With RPBE, we obtain for an isolated sheet of Zr4Te3SSe4 (remark: doubtful: it includes the strain energy of another functional's geometry) an enthalpy of mixing from the two-dimensional end members ZrSSe and ZrTeSe of the same structure type of 3.332 meV/atom.